compound & space group & system & functional & remark & result \\
\hline
amorphous 1:3:2 indium-gallium-zinc oxide & - & O atom (neighbours Ga at 1.87 Å (which has 4 O), Ga at 1.89 Å (4 O), Zn at 2.10 Å (4 O); 2.52 Å from the defect) at an O vacancy holding one H (charge -1; as H on metal; the missing O was bonded to 2 Ga and 1 Zn; nearest metals Zn at 1.2 Å, Ga at 1.8 Å, Ga at 2.2 Å, Zn at 3.1 Å and Zn at 3.6 Å) & r2SCAN & not checked against measurements; a learned potential made the glass; metals trap two of the electrons, and in HSE06 such forms are almost never as stable as charge +1; includes a lasting rearrangement of the glass; without the cell's charged background, about 0.2 eV higher per unit of positive charge; with the core hole its sign may differ & initial-state O 1s core-level shift (CLS) from the mean O binding energy in the defect-free film 0.16 eV; O 1s BE shift (initial state only, same atom, defective minus pristine) 0.96 eV \\
a-InGaZnO4 (6.9 OH/nm²) & - & reaction HfCl4 → HfCl3* + Cl* at a full inhibitor layer of (dimethylamino)trimethylsilane (bound by SiMe3(NMe2) + H* → SiC3H9* + C2H7N; 3.4 per nm²), 1.16 nm² of surface per supercell & r2SCAN+rVV10 & not checked against measurements; one patch of a glass that a learned potential made; the slab has a lower form & adsorbed-product state energy with respect to the isolated reactants 0.69 eV \\
gas-phase reaction Si(OCH3)3(CH2CH2CH3) + cyclo[CH2SiH2CH2SiH2] → Si(OCH3)2(CH2CH2CH3)(CH2SiH2CH2SiH2OCH3) & - & second reactant: a molecular model of a carbosilane ring of two Si; surface modeled: a low-k organosilicate & ωB97X-D3(BJ) & - & entropy of activation at 298 K and 1 bar (singlet pathway, from separated reactants) -225.2 J/(mol K); vibrational zero-point component of Δ‡H on the singlet PES referenced to the separated reactants 10.7 kJ mol⁻¹ \\
Ir7Sc4Si6 & #229 & geometry optimized at the r²SCAN level & PBEsol + Boltzmann transport with a constant mean free path & the same calculation in r2SCAN missed its lab check; the mean Hall coefficient's sign depends on the scattering that is assumed & normal Hall coefficient at 295 K (low field, negative for n-type conduction) 1.96 ×10⁻¹⁰ m³/C \\
molybdenum thermal ALD on the Mo(110) surface by alternating MoCl4 and NH3 pulses & - & doses: 10 Pa for 2 s then 100 Pa for 10 s, with 5 s purges & a mean-field microkinetic model on r2SCAN+rVV10//rev-vdW-DF2 (worse than guessing on published processes) & this model missed its lab check; no growth of Mo, with solid MoN favoured; that may be false, as this functional puts deposition too far uphill & net per-cycle Mo growth at 100 °C 0.00 atoms/nm²; net per-cycle Mo growth at 200 °C 0.00 atoms/nm²; net per-cycle Mo growth at 300 °C 0.00 atoms/nm²; net per-cycle Mo growth at 400 °C 0.00 atoms/nm² \\
baddeleyite-type HfO2 & - & Sr(Hf) center, net spin moment: 1 μB for charge -1, 0 μB for charge -2 & DD-r2SCAN & one charge is never the lowest (negative U); the host also self-traps holes; such values missed their lab check & vertical photoionisation energy for hole release from charge state -1 3.25 eV \\
dimerized (100) surface of Si0.5Ge0.5 with (2×1) periodicity and one hydrogen atom adsorbed on each dimer atom & - & O atom (in C4H12HfO4; bonded to C and Hf; O-C 1.40 Å, O-Hf 1.92 Å; one of 2 alike) of reacted Hf(OMe)4 (inserted into a surface Ge-Si bond), adsorbed at a surface density of 0.82 × 10¹⁴ per cm² & r2SCAN+rVV10 & one random arrangement of the alloy; other products may be lower & height z (z = 0 at the top heavy atom of the adsorbate-free surface) 3.7 angstrom \\
gas-phase dissociative ionization e⁻ + Ti(vinyl)(OMe)3 → Ti(OMe)3 + C2H3⁺ + 2 e⁻ & - & - & r2SCAN-D4//ωB97X-D3(BJ) & not checked against measurements & thermochemical reaction threshold ΔE(0 K) 11.53 eV \\
a-InZnO (In:Zn = 1:1) & - & In atom (neighbours O at 2.16, 2.22, 2.22, 2.25, 2.26 and 2.28 Å; nearest metal Zn at 2.89 Å; 4.84 Å from the defect) at an O vacancy (charge +1; the missing O was bonded to 1 In and 2 Zn; nearest metals Zn at 1.7 Å, Zn at 2.0 Å, In at 2.4 Å, In at 3.4 Å and Zn at 3.6 Å) & HSE06 on r2SCAN geometries & not checked against measurements; a learned potential made the glass; the structure isn't a minimum in HSE06; it may ionize in a larger cell; this method's Ga and In couplings were 30 to 70% too small in two measured radicals; the isotropic part lacks core polarization; this form is never the stable one in HSE06 & isotropic hyperfine interaction with the indium-115 nucleus 112 MHz; smallest-magnitude eigenvalue of the In-115 hyperfine matrix 111 MHz; ¹¹⁵In hyperfine interaction along the principal axis of second-strongest coupling 111 MHz; ¹¹⁵In HFCC (largest-magnitude principal component) 114 MHz \\
free-standing slab model of the anatase (I41/amd) TiO2 (101) surface containing 4 cation layers & - & in-plane lattice: relaxed, reference area: as cut, surfaces: bare & r2SCAN+rVV10 & not checked against measurements; the k-mesh can miss a band edge & electron affinity E_vac − E_C (bulk E_C, avg. of both faces) 5.14 eV \\
the reaction SiClN(CH3)2* → N(CH3)2* + SiCl* on Si-terminated MnP-type RhSi(011) (axes b < a < c) & - & - & RPBE//rev-vdW-DF2 & not checked against measurements & reaction energy with each species adsorbed separately 0.19 eV \\
H-free amorphous silicon oxycarbide with 9 at.% C (Si42C10O64 model) & - & reaction Si-C + NH3 → Si-NH2 + H-C of one molecule with one Si-C bond, at one 1.96 Å bond picked for a low product, with the attacked Si bonded to 3 O and 1 C, and the leaving C to 4 Si at angles of 105°, 106° and 127° to the bond & r2SCAN+rVV10 & barely checked against measurements; the glass is a bond-switching model; probably about 0.2 eV too low, to judge by coupled cluster on molecules; the highest of 3 saddles; a higher saddle may lie on the way & E_TS (vs. free gas + empty glass) 1.62 eV \\
the aqueous cleavage of the Si-O bond of Si(OH)3-OAl(OH)3⁻ (a cluster model of a silicate of Al) by HF with H3O⁺ & - & 3 further explicit waters, etchant at 1 mol/L, its parts already together, associative path & r2SCAN-D4/SMD//B3LYP-D4 & this method missed its lab check; includes the metal's uptake of water; the metal may hold too few waters; forms with a further bridge, which can be much lower, were left out & free energy of the adduct INT4 relative to the isolated reactants at 25 °C -20.7 kJ mol⁻¹; G(TS5, Si–O cleavage) − G(separated reactants) at 25 °C -12.3 kJ mol⁻¹; Gibbs energy ΔG of the post-reactive complex relative to the reactants at infinite separation (25 °C) -36.4 kJ mol⁻¹ \\
clean (100)-oriented TiN surface & - & Si atom (in C3H9Si; bonded to 3 C, and to N of the surface) of reacted SiMe3Cl (split into C3H9Si (on N and Ti) and Cl (on Ti)), adsorbed at a surface density of 0.86 × 10¹⁴ per cm² & RPBE ΔSCF on r2SCAN+rVV10 geometries & not checked against measurements; other products may be lower & chemical shift of the silicon 2p3/2 binding energy relative to Si with 3 C and one Cl as neighbours in chlorotrimethylsilane vapour, with the surface's pre-adsorption work function added -2.67 eV \\
the reaction Ni(Me-amd)2(g) + Si2H6(g) → NiSi2(s) + HMe-amd(g) + CH3NCCH2(g) + CH2NH(g) + 3 H2(g) & - & HMe-amd: N,N'-dimethylacetamidine, Me-amd: N,N'-dimethylacetamidinate & RPBE//rev-vdW-DF2 & this method missed its lab check, putting depositions too far uphill & reaction energy (electronic) -0.02 eV; ΔG_rxn (200 °C, each gas at 1 bar) -2.74 eV; ΔG_rxn (300 °C, each gas at 1 bar) -3.25 eV; ΔG_rxn (400 °C, each gas at 1 bar) -3.76 eV \\
pseudomorphic copper on gold (100) & - & 3 ML film & r2SCAN+rVV10 & - & work function Φ 4.32 eV; shortest interfacial bond length to substrate Au 2.64 angstrom; Bader charge per atom in the first layer 0.20 e; magnitude of the Hirshfeld spin population N↑ − N↓ per atom in the top layer 0.00 μB; top-layer ε_d relative to E_F -2.34 eV \\